Computed values

hybrid DFT (HSE06) gives a (001) film of Mg4PdBi (about 10 Å thick (on the ordered crystal's own axes), with Cd for the outermost Mg) a calculated bandgap energy of 0.00 eV.

GW (G0W0@r²SCAN) predicts that the (11-20) surface of GaAlPAs (P3m1) (5.9 Å film) has a calculated bandgap energy of 2.25 eV.

DFT (LDA) predicts that Al3B2P5 (Imm2) has a calculated bandgap energy of 0.55 eV.

hybrid DFT (HSE06) gives a (11-20) film of TiAuAl (ca. 11 Å thick, outermost aluminum exchanged for indium) a calculated bandgap energy of 0.00 eV.

HISS gives the (100) facet of tetragonal FrAuI2Cl (I4/mmm, tetragonal) (4.1 Å thick film) a calculated bandgap energy of 2.01 eV.

hybrid DFT (HSE06) predicts that the (110) facet of tetragonal Sc4PS4 (I4/m, tetragonal) (5.8 Å thick film) has a calculated bandgap energy of 0.00 eV.

HISS predicts that the (001) facet of orthorhombic Au8CuIn2 (Immm, orthorhombic) (17.7 Å thick film) has a calculated bandgap energy of 0.00 eV.

HSEsol gives orthorhombic SiGe (Fmmm, orthorhombic) a calculated bandgap energy of 0.44 eV. Measurements on Si0.5Ge0.5 (alloy, amorphous) find an optical gap of 1.45 eV (film, hydrogenated a-Si,Ge:H, about 50 at.% Ge, glow discharge, Tauc plot).